DFT results

When BaPdAgGa [R3m] is calculated with r²SCAN, the Debye temperature ΘD from the average sound velocity is 187.7 K.
We ran GGA-PBEsol on MnFe4Pt3 [Pm] (+1% biaxial strain in the (001) plane) and found that its D(E) averaged from about 0.4 eV below to about 0.4 eV above EF is 0.993 states/eV per atom, its maximum site-projected spin moment is 2.885 Bohr magnetons, its strain energy is 2.861 meV per atom and its ⟨σ∥⟩ (tension positive) is 3.516 GPa.